Simulation summary

[dielectric-dependent range-separated hybrid r²SCAN] adatom of Ni on the Se face of free-standing Janus 2H-WSSe monolayer: equilibrium charge state at midgap = 0.00 e, highest stable charge state = 1 e, lowest accessible stable charge state q = 0.00 e
[DFT-HSE06] O on B's site beside O on N's site in free-standing monolayer h-BN: equilibrium charge state at midgap = 0.00 e, highest stable charge state = 0.00 e, lowest accessible stable charge state q = -1 e
[r²SCAN+rVV10] NO_S in free-standing monolayer 1T-SnS2 (remark: a further charge may be stable): equilibrium charge state at midgap = 0.00 e
[DFT-HSE06] vanadium on Mo's site beside O on Se's site in free-standing monolayer 2H-MoSe2: equilibrium charge state at midgap = -1 e, highest stable charge state = 0.00 e, lowest accessible stable charge state q = -1 e
[rev-vdW-DF2] vacancy of Pd in free-standing monolayer PdS2 (pentagonal): equilibrium charge state at midgap = 0.00 e
[rev-vdW-DF2] Ni_P point defect in unsupported 1L black phosphorus: equilibrium charge state at midgap = 0.00 e
[r²SCAN+rVV10] Fe_Zr defect in a free-standing 1T-ZrS2 monolayer: equilibrium charge state at midgap = -1 e
[DFT-HSE06] tungsten occupying one molybdenum site in a single layer of 2H-MoS2 in vacuum with both in-plane lattice constants expanded by 2%: equilibrium charge state at midgap = 0.00 e, only stable charge state = 0.00 e